Calculated properties

Formula  Space group  Case  Method  Result
ordered Ga0.5Sc0.5N  P-3m1  -  HLE16  hole mass (harmonic mean over directions) 0.394 m_e
CrLiRb2I6  P-3m1  under biaxial strain of -1.5% in the (0001) plane  PBEsol  net moment 0.30 μB per atom
AuInO2  P63/mmc  -  MACE-MPA-0 (machine-learned potential)  energy of formation -1.11 eV per atom
Ga4B3As7  R3m  under biaxial strain of +1% in the (0001) plane  GW (G₀W₀@r2SCAN)  computed band gap 0.88 eV